First-principles data

When a Si atom (bonded to 1 H at 1.65 Å and 4 Si at 2.34 to 2.53 Å; bonded to the added H; 4.5 Å into the Si from the interface) at interstitial H (charge -1; 4.5 Å into the Si from the interface) in a stack of SiO₂-covered Si(110) is calculated with r2SCAN ΔSCF on HSE06 geometries (remark: atoms' shifts narrowly missed their lab check; one small model of the interface; the frozen core made Si's shifts 12% too large in test molecules), the silicon 2p core-electron binding energy relative to its average inside the Si with the defect absent is -0.40 eV.
When the aqueous [Mg(C₅H₇O₂)(H₂O)₄]⁺ ion (octahedral, singlet, ligand bound by 2 carbonyl O; ligand, in any protonation state: acetylacetonate) is calculated with ωB97M-V/SMD//B3LYP-D4 with no outer waters, the Wiberg bond order from Mg to the ligand's carbonyl O is 0.11 and the WBI for the Mg–O_water bond is 0.09.
When a Hf atom (bonded to 4 F, and to O of the surface) of intact adsorbed HfF4 on Ru(0001)-(2×2) with 0.25 ML of O in hcp sites (adsorbed at an areal density of 0.99/nm²) is calculated with r2SCAN ΔSCF on r2SCAN+rVV10 geometries (remark: not checked against measurements; less sure for a transition metal in a compound), the Hf 4f7/2 chemical shift from hafnium bonded to 4 F in the free HfF₄ molecule, vacuum-referenced by adding the adsorbate-free surface's work function is -3.49 eV, the initial-state Hf 4f7/2 binding energy shift (vs. Hf bound to 4 F in gaseous HfF₄, work function of the adsorbate-free surface added) is -0.41 eV and the relaxation contribution to the Hf 4f7/2 chemical shift relative to Hf bonded to 4 F in the free HfF₄ molecule, after addition of the adsorbate-free substrate's work function is -3.08 eV.
When the ligand transfer O* + NbF5 → O-NbF4* + F*, which hands F to a top Al atom (originally bonded to 3 O) on bare a-Al₂O₃ (simulation cell with a 1.11 nm² cross-section parallel to the surface) is calculated with rev-vdW-DF2//r2SCAN+rVV10 (remark: not checked against measurements; a higher saddle may lie on the way; a ligand has nearly transferred in the adsorbed state; one patch of a glass that a learned potential made; other bonds change too), the E(TS) − E(adsorbed state) is 0.41 eV and the overall energy barrier (largest energy rise from any state to any later state) is 0.41 eV.
When the reaction La(NMe2)2* + F* → La vacancy + LaF(NMe2)2(g) at a top La atom (originally bonded to 9 F) on LaF3(0001) (1.33 nm² cell) is calculated with rev-vdW-DF2//r2SCAN+rVV10 (remark: not checked against measurements; a state may be metastable), the desorption energy of the volatile etch product is 4.83 eV.
When vacancy-compensated 12.5 cation% Y-doped HfO₂ in the polar Pca21 structure (3.12% of O sites vacant, layer-by-layer dopant filling of adjoining cation planes stacked along a) (relaxed lattice, Hf₂₈Y₄O₆₂ simulation cell) is calculated with r2SCAN+rVV10, the average volume per cation is 33.81 Å^3 and the mean anion polar displacement (fluorite reference) is 0.241 Å.
We ran r2SCAN-D4/SMD//B3LYP-D4 on the aqueous cleavage of the Si-O bond of Si(CH3)(OH)2-OSi(OH)3 (a cluster model of a low-k organosilicate) by OH⁻ (3 further explicit waters, etchant at 1 mol/L, associative path) (remark: this method missed its lab check; the change with temperature is unreliable) and found that its log₁₀(k_TST/s⁻¹) per bond (80 °C, [etchant] = 1 M) is 3.7.
When cleavage fracture on (110) planes in AlFe in Pm3̄m (cleavage across an interplanar gap of 2.01 Å, exposing Fe and Al atoms on each side) is calculated with PBEsol on rescaled r2SCAN geometries (remark: not checked against measurements), the relaxed cleavage energy (sum over both faces, 1×1 cell) is 4.86 J/m², the unrelaxed work of separation (both surfaces combined) is 5.33 J/m² and the ideal cleavage strength (rigid separation, estimated at the opening where the r2SCAN stress peaks) is 36.7 GPa.
When gaseous RuO2 (name: ruthenium dioxide) is calculated with binary-encounter-Bethe (BEB) theory on Hartree-Fock orbitals with an ωB97M-V threshold (remark: not checked against measurements; its ionization threshold is unsure; Hartree-Fock's electronic state may differ from DFT's), the electron-impact ionisation rate coefficient for Maxwellian electrons at kT = 2 eV is 1e-16 m³/s, the electron-impact ionisation rate coefficient for Maxwellian electrons at kT = 3 eV is 9.8e-16 m³/s, the electron-impact ionisation rate coefficient for Maxwellian electrons at kT = 5 eV is 7.3e-15 m³/s and the electron-impact ionisation rate coefficient for Maxwellian electrons at kT = 10 eV is 4.2e-14 m³/s.
We ran LDA on a (100)-oriented TiO₂/GeO₂ superlattice in the rutile structure (1 + 3 cation layers per period, relaxed at zero stress, P2/m, referred to the ideal rutile unit cell axes) (remark: the same calculation in PBEsol on the r2SCAN+rVV10 structure missed its lab check) and found that its electronic contribution to the permittivity along a is 4.81, its high-frequency dielectric constant along b is 4.82 and its ε∞ (E ∥ c) is 5.63.
We ran HSE06 on Ni on Ga's site in wurtzite GaN in P63mc (charge -1, spin 1, about C1 symmetry, nucleus: Ni with 4 N at 2.01 to 2.03 Å, part of the defect and with the most spin) (remark: transition-metal guests' couplings missed their lab check; much of the isotropic part may be the PAW potential's error; the orbital term is left out, and may be large) and found that its ⁶¹Ni isotropic hyperfine coupling constant a_iso is 49.8 MHz.
When Mg-Ti co-doped wurtzite AlN with 16.7% Mg and 16.7% Ti on the cation sites ((0001) growth plane, -1% biaxial strain, disorder represented by a single quasi-random Al₃₂Mg₈Ti₈N₄₈ supercell) is calculated with LDA (remark: not checked against measurements), the piezoelectrically stiffened longitudinal sound velocity along the c axis is 9.42 km/s.
When Pt on Si's site next to interstitial H in diamond cubic Si in Fd-3m (charge -1, C1 but nearly Cs symmetry, local vibrational mode: the 3rd highest of 3, a bend or wag of H across its bond to Pt) is calculated with HSE06 at r2SCAN's lattice (remark: the ground state's spin is unsure), the harmonic vibrational frequency (64-site supercell, single k-point) is 603 cm^-1.
We ran r2SCAN-D4//ωB97X-D3(BJ) on the gas-phase dissociative electron attachment e⁻ + SiF3(NEt2) → SiF3⁻ + NEt2 (remark: not checked against measurements) and found that its 0 K thermochemical limit for the reaction is 1.99 eV.
When the aqueous cleavage of the Sn-O bond of Sn(OH)3-OSn(OH)3 (a cluster model of SnO2) by HF (4 further explicit waters, etchant at 1 mol/L, a path on which the metal first binds the new group) is calculated with r2SCAN-D4/SMD//B3LYP-D4 (remark: this method missed its lab check; the metal has fewer neighbors than in many solids, so may react far more easily than its film; the metal may hold too few waters; ωB97M-V's barriers on metals are below measured ones; forms with a further bridge, which can be much lower, were left out), the Gibbs free energy of activation ΔG‡ at 25 °C for the greatest climb from the reactants or any previously reached minimum is 57.7 kJ/mol and the log₁₀(k_TST/s⁻¹) per bond (25 °C, [etchant] = 1 M) is 2.7.
When the gas-phase dissociative electron attachment e⁻ + FeCp(NH2) → Fe(NH2)⁻ + Cp is calculated with B2GP-PLYP-D3(BJ)//ωB97X-D3(BJ) (remark: not checked against measurements), the 0 K thermochemical limit for the reaction is 2.77 eV.
When HfO₂ (polar orthorhombic, No. 29) doped with In and Ta on 6.25% and 6.25% of the cation sites respectively (unstressed, one Hf₂₈In₂Ta₂O₆₄ SQS, +P to −P along the lowest unconstrained path located, 32 f.u. switched) is calculated with r2SCAN+rVV10, the saddle-point volume per cation site is 32.83 Å^3 and the computed energy gap (at the transition state) is 4.16 eV.
When the reaction 49/6 NiAl(s) + Ni(tmeda)Cl2(g) → 11/6 Ni5Al3(s) + 2/3 AlCl3(s) + 2 AlN(s) + 2 C(s) + 4 CH4(g) (tmeda: tetramethylethylenediamine) is calculated with RPBE//rev-vdW-DF2 (remark: this method missed its lab check, putting depositions too far uphill), the electronic contribution to the reaction energy is -7.10 eV, the thermodynamic driving force as ΔG of reaction at 200 °C, each gas at 1 bar is -9.17 eV, the thermodynamic driving force as ΔG of reaction at 300 °C, each gas at 1 bar is -9.52 eV and the thermodynamic driving force as ΔG of reaction at 400 °C, each gas at 1 bar is -9.86 eV.
When a C atom (in C8H13Pt; bonded to H and 2 C, and to 2 W of the surface; one of 2 alike) of reacted Pt(MeCp)Me3 (split into C8H13Pt (on W) and CH3 (on W)) on bare W(110) (coverage 0.88 per nm²) is calculated with PBEsol ΔSCF on r2SCAN+rVV10 geometries (remark: its lab check passed, but had no case like this; other products may be lower), the binding energy Eb of the carbon 1s level with respect to the Fermi energy after calibration to one experimental line is 284.47 eV.
When the elementary step HI(ads) + O(ads) → OH(ads) + I(ads) on Mo(111) is calculated with harmonic transition-state theory on r2SCAN+rVV10//rev-vdW-DF2 (remark: the same calculation in rev-vdW-DF2 missed its lab check on barriers), the 200 °C forward rate constant per site at unit coverages, log10(k/s⁻¹) is 8.4, the 300 °C forward rate constant per site at unit coverages, log10(k/s⁻¹) is 9.2, the 400 °C forward rate constant per site at unit coverages, log10(k/s⁻¹) is 9.7 and the lg(k_rev/s⁻¹) at 300 °C, site-normalised, unit coverages is -7.5.
We ran r2SCAN ΔSCF on P on the Hf site (P_Hf) in monoclinic HfO₂ in P2₁/c (charge +1, atom: O with 1 P at 1.56 Å and 2 Hf at 2.26 to 2.27 Å, 1.6 Å from the defect) (remark: such values missed their lab check) and found that its O 1s core-level shift relative to the same site in the perfect crystal is 2.25 eV, its O 1s BE shift referenced to the mean over O sites in the pristine host is 2.01 eV, its initial-state term of ΔEB(O 1s) (defective minus perfect crystal, same site) is 1.64 eV and its ΔEB(O 1s) due to final-state effects (vs. the same site in the pristine host) is 0.61 eV.
We ran RPBE//r2SCAN+rVV10 on the reaction O-Hf(NEtMe)3* + H2Se → O-Hf(NEtMe)2(SeH)* + HNEtMe (co-reactant's ligand exchange; following O-H* + Hf(NEtMe)4 → O-Hf(NEtMe)3* + HNEtMe; the grafted Hf is bonded to one O and one OH of the surface) on α-cristobalite SiO₂(101) terminated by 4.9 non-geminal single silanol groups per nm² (cell cross-section 1.63 nm² parallel to the surface) (remark: not checked against measurements) and found that its energy of adsorption before reaction, with negative values for bound states is 0.16 eV and its energy change from the separated reactants to the separated products, at the energetically preferred site found is -1.04 eV.
We ran RPBE//rev-vdW-DF2 on the CHCHCHCHCCHCHCH* fragmentation step giving CHCHCHCHC* + CHCHCH* on a θ-CuAl₂(001) slab terminated by Al (remark: not checked against measurements) and found that its ΔrE for separately adsorbed species is -0.11 eV.
We ran r2SCAN-D4//ωB97X-D3(BJ) on the gas-phase dissociation BMe2(StBu) → BMe2 + StBu (remark: not checked against measurements) and found that its bond strength (BDE, 0 K) is 4.29 eV.
When zirconium-substituted HfO₂ in the antipolar Pbca structure with a dopant cation fraction of 25% and plane-by-plane filling of contiguous cation planes normal to the polar cell's b axis (relaxed lattice, Hf₂₄Zr₈O₆₄ simulation cell) is calculated with r2SCAN, the shortest lattice parameter of the pseudocubic cell is 5.016 Å, the median of the three pseudocubic lattice parameters is 5.071 Å and the longest pseudocubic lattice constant is 5.239 Å.
When layered hexagonal (held flat) Al0.67Sc0.33N with B on 16.7% of the cation sites (clamped to the wurtzite phase's (0001) plane at +3% biaxial strain, one quasi-random Al24Sc16B8N48 cell) is calculated with LDA (remark: the same calculation in HSE06 missed its lab check), the computed energy gap (counting any defect levels) is 1.29 eV.
We ran r2SCAN on a Ga atom (with a share of the trapped electrons; neighbours O at 1.87, 1.95 and 2.02 Å; nearest metal Ga at 2.56 Å; 1.48 Å from the defect) at an O vacancy (charge 0; the missing O was bonded to 3 Ga; nearest metals Ga at 1.5 Å, Ga at 1.6 Å, Ga at 2.3 Å, In at 3.1 Å and Ga at 3.4 Å) in In-Ga-O in the amorphous phase (In:Ga at. ratio 1:5) (remark: such values missed their lab check; a learned potential made the glass; the sign means little, as η is near 1) and found that its NQCC C_Q for Ga-71 is 21.6 MHz and its EFG asymmetry parameter η is 0.90.
We ran HSE06 on r2SCAN geometries on the intrinsic I2 fault on the (0001) plane in GaP in P6₃mc and found that its fault-induced potential step ΔV (electron potential energy), crossing towards the cation face is -0.001 eV.
We ran r2SCAN on interstitial oxygen in amorphous InGaZnO₄ (charge 0, as a peroxide ion, with O bonded to Ga at 1.85 Å, In at 2.28 Å, In at 2.29 Å, and O bonded to Zn at 1.96 Å, In at 2.22 Å) (remark: a learned potential made the glass) and found that its O–O bond length is 1.451 Å, its harmonic wavenumber of the highest localised defect vibration (host immobilised) is 946 cm^-1 and its mean Bader charge on those oxygen atoms is -0.71 e.
When an O atom (bonded to 4 In at 2.06 to 2.23 Å) in amorphous indium gallium zinc oxide with an atomic ratio of In:Ga:Zn = 5:1:3 (quenched sample no. 3, free of defects) is calculated with r2SCAN with semicore states (remark: such values missed their lab check; a learned potential made the glass), the NQCC C_Q for ¹⁷O is 1.72 MHz.
When SiGe (F-43m) with a substitutional bismuth concentration of 1.5×10²¹ cm⁻³ (6.25% of the germanium sublattice) (ordered alloy phase, periodic dopants in the neutral charge state, undoped r2SCAN lattice vectors, spin-orbit effects omitted) is calculated with HSE06 on r2SCAN geometries (remark: not checked against measurements), the E(lowest split CBM level, doped) − E_CBM(undoped) is -0.200 eV, the fraction of conduction-band-edge spectral weight in the lowest of the split levels is 87 %, the doping-induced shift of the second-lowest level of the split conduction band edge is 0.355 eV and the spectral weight carried by the second-lowest level arising from the conduction-band-edge splitting is 10 %.
We ran rev-vdW-DF2//r2SCAN+rVV10 on the reaction [C2H3O2]* + HfCl4 → Cl* + [C2H3O2]HfCl3* at a full inhibitor layer of acetic acid (bound by AcOH + OH* → C2H3O2* + H2O; 5.7 per nm²), less one molecule per cell, on wurtzite CoO(0001) with 5.7 bridging OH per nm² (a model of cobalt's native oxide) (1.40 nm² cell) (remark: not checked against measurements; from a constrained structure, not a true saddle; the constraint may raise the top; this method nearly closes the oxide's gap) and found that its transition-state level, with the zero of energy at the separated reactants is 0.14 eV and its surface reaction barrier starting from the adsorbed state is 1.91 eV.